DFT results

* free-standing (011) slab of monoclinic (P21/c) ZrO2 with 8 cation layers, 1 × 3 O removed and 1 × 2 N added per 38 Å² of each surface: one-shot HSE06 on r2SCAN+rVV10 orbitals and geometries (remark: this method missed its lab check; the k-mesh can miss a band edge) ionisation energy (from the bulk band edge, mean of both faces) 6.56 eV
* unsupported (011) nanosheet comprising 5 cationic layers of orthorhombic Pca21-HfO2, polar c axis, bare surfaces: r2SCAN+rVV10 (remark: not checked against measurements; the k-mesh can miss a band edge) ionisation energy (polarization's positive face) 4.66 eV, ionisation energy (polarization's negative face) 6.21 eV, electron affinity (polarization's positive face) 1.72 eV, electron affinity (polarization's negative face) 3.27 eV, calculated band gap (counting any surface states) 2.94 eV
* unsupported (001) nanosheet comprising 6 cationic layers of orthorhombic Pca21-HfO2, polar axis c, 1×2 cell, with 2 × (OH⁻ added on the positive face and H⁺ added on the negative face), doped with 1 Al for Hf and 1 F for O per 52 Å² cell, dopants in the outermost cation layer at the polarization's negative face: r2SCAN+rVV10 (remark: not checked against measurements; sensitive to the arrangement of H; the k-mesh can miss a band edge) ionisation energy (polarization's positive face) 6.64 eV, ionisation energy (polarization's negative face) 6.64 eV, electron affinity (polarization's positive face) 2.37 eV, electron affinity (polarization's negative face) 2.36 eV, calculated band gap (counting any surface states) 4.28 eV
* a free-standing (110) film of 8 cation layers cut from monoclinic (P21/c) Hf0.5Zr0.5O2, Hf and Zr in alternate planes, with 4 H2O taken up on each face per 38 Å² cell: one-shot HSE06 on r2SCAN+rVV10 orbitals and geometries (remark: this method missed its lab check; some molecules are loosely bound and turn easily; sensitive to the arrangement of H; the k-mesh can miss a band edge) ionisation energy (from the bulk band edge, face with the higher vacuum level) 7.52 eV, ionisation energy (from the bulk band edge, face with the lower vacuum level) 7.40 eV